Within r2SCAN meta-GGA, a free-standing 0.62 nm thick (001) film of Ru2Si (Pnma) (10 atomic layers, both faces Si-terminated and cut 0.24 Å above the next Ru layer, 300 K, current along [010], by projection on atomic spheres) is found to have a share of the ballistic conductance (layer 1 from the top, Si) of 2.1 %, a share of the ballistic conductance (layer 2 from the top, Ru) of 19.5 %, a share of the ballistic conductance (layer 3 from the top, Ru) of 13.6 %, a share of the ballistic conductance (layer 4 from the top, Si) of 1.0 % and a share of the ballistic conductance (layer 5 from the top, Ru) of 13.7 %.

Within harmonic transition-state theory on r²SCAN+rVV10//rev-vdW-DF2, the reaction SiC* → C* + Si* on Al-terminated θ-CuAl2(001) (remark: the same calculation in rev-vdW-DF2 missed its lab check on barriers; the saddle has no imaginary mode on a rigid slab) is found to have a log10 of the forward rate constant in s⁻¹ (200 °C) of 6.3, a log10 of the forward rate constant in s⁻¹ (300 °C) of 7.4, a log10 of the forward rate constant in s⁻¹ (400 °C) of 8.2 and a log10 of the backward rate constant in s⁻¹ (300 °C, per site at unit coverages) of 4.0.

CI(g) + e⁻ → C(g) + I⁻(g) was studied in CCSD(T)//ωB97X-D3(BJ) (remark: not checked against measurements), where its thermochemical threshold energy at 0 K equals -0.30 eV.

Within HISS, N on O's site in amorphous Ga-Zn oxide (Ga:Zn = 1:5) (at an O site originally bonded to Ga at 1.81 Å, Zn at 1.86 Å, Zn at 1.92 Å, Fermi level at the conduction band minimum, against ½N2 and ½O2) (remark: a learned potential made the glass; not checked against measurements, and a related check on crystals missed; one site in one model; includes a lasting rearrangement of the glass) is found to have a formation energy (charge +1) of 5.62 eV.

Within RPBE//r²SCAN+rVV10, the reaction Zr(OCH3)4* → Zr vacancy + Zr(OCH3)4(g) at a top Zr atom (originally bonded to already come out onto the surface, 6.4 Å from its site, and has 6 F) on fluorinated monoclinic ZrO2(-111), with 18.0 F per nm² (in a rebuilt form of the surface, 1.33 nm² cell) (remark: not checked against measurements; includes a rearrangement of the surface; the surface has many rebuilt forms, and lower ones may exist; the surface is metastable, as it has a lower form) is found to have a desorption energy of the etch product of 0.21 eV.

AlB2-type ZrB2 (after r2SCAN structural relaxation) was studied in DFT (PBEsol), where its product ρλ of resistivity and mean free path (constant mean free path, along a) equals 22.5 ×10⁻¹⁶ Ω m², its product ρλ of resistivity and mean free path (constant mean free path, along c) equals 25.1 ×10⁻¹⁶ Ω m² and its product ρλ of resistivity and mean free path (constant mean free path, from the conductivity's mean over directions) equals 23.3 ×10⁻¹⁶ Ω m².

Within r2SCAN meta-GGA, Ru (#194) (stretched along [0001], otherwise unconstrained) (remark: past the first instability in r2SCAN) is found to have a strain energy (at 7.5% tensile strain) of 119.6 meV/atom, a strain energy (at 10% tensile strain) of 201.2 meV/atom, a strain energy (at 12.5% tensile strain) of 296.4 meV/atom, a strain energy (at 15% tensile strain) of 399.9 meV/atom, a strain energy (at 17.5% tensile strain) of 506.0 meV/atom and a strain energy (at 20% tensile strain) of 610.6 meV/atom.

Within r²SCAN with semicore states, a Ga atom (bonded to 5 O at 1.85 to 2.00 Å) in amorphous 3:2:1 indium-gallium-zinc oxide (sample 2, generated by quenching, no defect introduced) (remark: such values missed their lab check; a learned potential made the glass) is found to have a quadrupole coupling C_Q of ⁷¹Ga of 19.2 MHz.

splitting of chemisorbed SiF3 into adsorbed SiF2 and a fluorine adatom on Si-terminated TaSi2(10-12) was studied in RPBE//rev-vdW-DF2 (remark: not checked against measurements), where its reaction energy (each species adsorbed separately) equals 0.38 eV.

An inhibitor layer of trimethoxy(propyl)silane (bound by Si(nPr)(OMe)3 + H* → SiC5H13O2* + CH4O) on hydroxylated (-111) surface of monoclinic ZrO2, with 4.5 bridging OH groups per nm² (in-plane cell area 1.33 nm²) was studied in rev-vdW-DF2//r²SCAN+rVV10 (remark: r2SCAN+rVV10 missed its lab check on layers' densities and losses; sensitive to the site), where its reaction energy per added molecule (from 0 to 0.8 per nm²) equals -1.49 eV, its reaction energy per added molecule (from 0.8 to 1.5 per nm²) equals -1.57 eV, its reaction energy per added molecule (from 1.5 to 2.3 per nm²) equals -1.60 eV and its reaction energy per added molecule (from 2.3 to 3 per nm²) equals 0.78 eV.

Within ωB97M-V//ωB97X-D3(BJ), the gas-phase dissociation SiFCl2I⁺ → SiCl2I + F⁺ (remark: not checked against measurements) is found to have a dissociation energy at 0 K of 14.05 eV.

Within detailed balance with unit sticking on optB88-vdW//rev-vdW-DF2, SiH3CH3/Cu(111) (remark: the same calculation in rev-vdW-DF2 missed its lab check on binding energies) is found to have a log10 of the desorption rate constant in s⁻¹ (200 °C) of 12.7, a log10 of the desorption rate constant in s⁻¹ (300 °C) of 13.2 and a log10 of the desorption rate constant in s⁻¹ (400 °C) of 13.5.

An N atom (bonded to 2 C and Sn; one of 2 alike) of intact adsorbed Sn(NMe2)4 on clean Rh(111) surface (θ = 1.01 nm⁻²) was studied in r²SCAN ΔSCF on r²SCAN+rVV10 geometries (remark: not checked against measurements; partly dissociated, with a bond stretched by over 18%; at best metastable, as a reacted form is lower), where its core-level N 1s binding-energy shift (relative to N bonded to 2 C and Sn in gaseous Sn(NMe2)4, after adding the adsorbate-free surface's work function) equals -1.09 eV, its initial-state part of the N 1s shift (relative to N bonded to 2 C and Sn in gaseous Sn(NMe2)4, after adding the adsorbate-free surface's work function) equals 0.89 eV and its final-state (screening) part of the N 1s shift (relative to N bonded to 2 C and Sn in gaseous Sn(NMe2)4, after adding the adsorbate-free surface's work function) equals -1.98 eV.

Within ωB97X-D3(BJ), the reactant complex of the gas-phase ligand exchange Ir(MeCp)(chd) + AlCl3 → Ir(chd)Cl + Al(MeCp)Cl2 (singlet; chd: 1,3-cyclohexadiene) is found to have an entropy at 298 K and 1 bar relative to the separated reactants of -172.7 J/(mol K) and a total Hirshfeld charge on the first reactant's atoms of 0.34 e.

Within ωB97X-D3(BJ), gaseous InH3(py)⁺ (doublet, in loosely held pieces, cation of: trihydrido(pyridine)indium) is found to have a shortest In-H distance of 1.743 Å and a In-N distance of 4.366 Å.

Within LAK on r²SCAN geometries, an O atom (bonded to 2 In, 1 Ga and 1 Zn; 2.89 Å from the defect) at interstitial H (charge -1; as H on metal; nearest metals Ga at 1.8 Å, In at 2.0 Å, Zn at 2.5 Å, In at 3.1 Å and Ga at 3.2 Å) in amorphous In-Ga-Zn oxide (In:Ga:Zn = 2:1:1) (remark: such values missed their lab check; a learned potential made the glass; usually not the lowest form at this charge) is found to have a quadrupole coupling C_Q of ¹⁷O of -2.75 MHz.